DFT results

| Compound | Space group | System | Functional | Remark | Result | lab value |
|---|---|---|---|---|---|---|
| Ti3Re2AuHg | Cmmm, No. 65 | - | r²SCAN | - | net spin moment 0.0 Bohr magnetons per atom | - |
| Pt3AlGeSi | P21/c, No. 14 | (20-1) surface plane | r²SCAN | - | surface energy σ 1.5 J m-2 | - |
| X2-scandium monosilicate | C2/c, No. 15 | - | HSE | - | theoretical band gap Eg 6.5 eV | - |
| Sc2Te2Se | R-3m, No. 166 | - | r2SCAN+rVV10 | - | shear elastic modulus 22 GPa; Young's modulus 55 GPa | - |
| CsHf2Ti4GaSi9Te2 | Pmm2, No. 25 | - | r2SCAN+rVV10 | - | formation enthalpy -0.7 eV/atom | - |
| titanium tritelluride (TiTe3) | P21/m, No. 11 | - | vdW-DF-cx | - | V/N 26 Å³/atom | - |
| Cs2Au3Sb3 | C2, No. 5 | - | r2SCAN+rVV10 | - | mass per unit volume 7.53 g cm⁻³; energy above the lowest-energy combination of other phases 121 meV per atom; crystal binding energy relative to isolated atoms 2.96 eV/atom | - |
| Li3Ni2ZnAs3 | Amm2, No. 38 | - | r2SCAN+rVV10 | - | net spin moment 0.0 Bohr magnetons per atom | - |
| NaLaSe2 | R-3m, No. 166 | - | r2SCAN+rVV10 | - | shear elastic modulus 24 GPa; Young's modulus 59 GPa | - |
| Cd2Si2SbAs3 | Pc, No. 7 | - | r2SCAN+rVV10 | - | V/N 25 Å³/atom | - |
| Ac3GaO | Pm-3m, No. 221 | (211) surface plane | r²SCAN | - | surface energy σ 0.7 J m-2 | - |
| Na14Tl | P42/mnm, No. 136 | - | r²SCAN | - | mass per unit volume 1.64 g cm⁻³; energy above the lowest-energy combination of other phases 10 meV per atom; crystal binding energy relative to isolated atoms 1.16 eV/atom; total density of states (TDOS) at EF 0.44 per eV per atom | - |
| Cr3Te4 | P-3m1 | - | r2SCAN+rVV10 | the magnetic order is undecided | net spin moment 1.4 Bohr magnetons per atom | Cr3Te4 (monoclinic, C2/m): saturation moment per atom = 0.986 μB |
| MgZn4Al10O20 | R3m, No. 160 | - | HISS | - | theoretical HISS band gap 4.58 eV; theoretical HISS minimum direct gap minus fundamental gap 0.02 eV | - |
| InSbO3 | R-3, No. 148 | - | HSE | - | theoretical band gap Eg 4.1 eV | - |
| BaAgAl4Si2 | R-3m, No. 166 | - | r²SCAN | - | net spin moment 0.0 Bohr magnetons per atom | - |
| zinc-blende aluminium arsenide | F-43m, No. 216 | - | r²SCAN | - | electronic dielectric permittivity εel (r2SCAN meta-GGA) 8.20 | electronic permittivity = 8.18 (zincblende) |
| TeSe3O | P1, No. 1 | - | r2SCAN+D4 | - | incompressibility 13 GPa | - |
| Sr4Ca3Cd4Sb4Te5 | R-3m, No. 166 | - | r2SCAN+rVV10 | - | net spin moment 0.0 Bohr magnetons per atom | - |
| Ag3CrGe12Te16 | R3m | - | r²SCAN | - | incompressibility 35 GPa | - |
| Sn3Nb4O16 | Immm | - | HSE | - | theoretical band gap Eg 4.2 eV | - |
| CaGd5Y2N8 | I4/mmm | - | r²SCAN | - | mass per unit volume 7.65 g cm⁻³; energy above the lowest-energy combination of other phases 29 meV per atom; crystal binding energy relative to isolated atoms 5.98 eV/atom; total density of states (TDOS) at EF 0.24 per eV per atom | - |
| ReSi3P3 | R3m | (0001) surface | r²SCAN | - | surface energy σ 0.0 J m-2 | - |
| GaNb3O6 | P63/mcm, No. 193 | - | r²SCAN | - | shear elastic modulus 117 GPa; Young's modulus 286 GPa | - |